Computed values

formula & case & theory & remark & result \\
\hline
the reaction Sc(Me-amd)3* → Sc(CH3NC(CH3)NCH2)(Me-amd)2* + H* on Al/Sc-terminated Al3Sc(111) precovered with 6.9 H per nm² & 2.03 nm² cell, Me-amd: N,N'-dimethylacetamidinate & rev-vdW-DF2 & the layer rearranges into a higher form than its reference, and a lower one may exist; the search may have missed a lower arrangement of the layer & C–H distance in the transition state, breaking bond 1.75 Å; modulus of the imaginary harmonic frequency of the transition structure on a rigid slab 685 cm⁻¹; q_ads(TS), net Bader charge -1.37 e; change in forward activation energy on including zero-point energy -0.22 eV \\
reaction Rh(MeCp)(chd)* + O* → Rh(cyclo[CH2CHCHCHCHCH])(MeCp)* + OH* on Rh(111) precovered with 7.6 O per nm² & 1.57 nm² cell, chd: 1,3-cyclohexadiene & rev-vdW-DF2 & the layer has a lower arrangement that the search missed; the layer rearranges into a higher form than its reference, and a lower one may exist; the search may have missed a lower arrangement of the layer & C–H distance in the transition state, breaking bond 1.34 Å; H–O distance in the transition state, forming bond 1.23 Å; modulus of the imaginary harmonic frequency of the transition structure on a rigid slab 1229 cm⁻¹; q_ads(TS), net Bader charge 0.06 e; change in forward activation energy on including zero-point energy -0.14 eV \\
the reaction Ir(EtCp)(cod)* + O* → Ir(cyclo[C(CHCH3)CHCHCHCH])(cod)* + OH* on Ir(211) precovered with 7.7 O per nm² & 1.82 nm² cell, cod: 1,5-cyclooctadiene & rev-vdW-DF2 & - & C–H distance in the transition state, breaking bond 1.32 Å; H–O distance in the transition state, forming bond 1.30 Å; modulus of the imaginary harmonic frequency of the transition structure on a rigid slab 1207 cm⁻¹; q_ads(TS), net Bader charge 0.29 e; change in forward activation energy on including zero-point energy -0.13 eV \\
CH3C(CH2)NCCH3(a) → CH3CNC(CH2)CH2(a) + H(a) on CoSi2(110)-Co/Si & - & rev-vdW-DF2 & - & C–H distance in the transition state, breaking bond 1.48 Å; modulus of the imaginary harmonic frequency of the transition structure on a rigid slab 786 cm⁻¹; q_ads(TS), net Bader charge -1.83 e; change in forward activation energy on including zero-point energy -0.16 eV \\
the reaction CH3CH2I* → CH2CH2I* + H* on Ru(0001) precovered with 2.0 CH2CHCHCH2 per nm² & 1.02 nm² cell & rev-vdW-DF2 & the saddle is mainly another motion than the bond's breaking; further bonds break past the saddle & C–H distance in the transition state, breaking bond 1.15 Å; modulus of the imaginary harmonic frequency of the transition structure on a rigid slab 61 cm⁻¹; q_ads(TS), net Bader charge -0.13 e; change in forward activation energy on including zero-point energy -0.07 eV \\
reaction MoCp2Cl2* → Mo(cyclo[CCHCHCHCH])CpCl2* + H* on Mo(110) precovered with 14.3 Zn per nm² & 1.75 nm² surface supercell & rev-vdW-DF2 & the barrier may be too high, as the path starts above the reactants' lowest state & C–H distance in the transition state, breaking bond 1.50 Å; modulus of the imaginary harmonic frequency of the transition structure on a rigid slab 723 cm⁻¹; q_ads(TS), net Bader charge -0.81 e; change in forward activation energy on including zero-point energy -0.21 eV \\
reaction Cu(hfac)(cod)* → Cu(cyclo[CCH2CH2CHCHCH2CH2CH])(hfac)* + H* on Al/Cu-terminated θ-CuAl2(101) & cod: 1,5-cyclooctadiene, hfac: hexafluoroacetylacetonate & rev-vdW-DF2 & the surface itself rearranges; it probably has a faster way to split & C–H distance in the transition state, breaking bond 1.62 Å; modulus of the imaginary harmonic frequency of the transition structure on a rigid slab 824 cm⁻¹; q_ads(TS), net Bader charge -2.13 e; change in forward activation energy on including zero-point energy -0.24 eV \\